| Compound | Symmetry | Case | Theory | Remark | Surface energy [J/m²] |
|---|---|---|---|---|---|
| Rh₆CuAl₅ | Cmmm | (010) surface plane, t_film = 6.3 Å | r²SCAN | - | 2.27 |
| KNCO | R3m | (112̄0) surface plane, t_film = 10.4 Å | r²SCAN | - | 0.19 |
| InGa₂AsSb₂ | Cm | (010) surface plane, t_film = 4.3 Å | GGA-PBEsol | - | 0.44 |
| GeSiCSn | Pmm2 | (100) surface plane, t_film = 5.4 Å | PET-MAD-S 1.6 (machine-learned potential) | - | 0.95 |
| CaPt₂AlSi | P4/nmm | (100) surface plane, t_film = 12.4 Å | optB88-vdW | doubtful: it includes the strain energy of another functional's geometry | 1.26 |
| AgCuAl₃ | I4mm | (110) surface plane, t_film = 11.9 Å | LDA | doubtful: it includes the strain energy of another functional's geometry | 1.38 |
| Al₂MoO₆ | P4₂/mnm | (001) surface plane, t_film = 17.1 Å | WC | doubtful: it includes the strain energy of another functional's geometry | 1.63 |
| Sc6Sn2Si | P-62m | (10-10) surface, 19.9 Å film | GGA-PBEsol | - | 1.42 |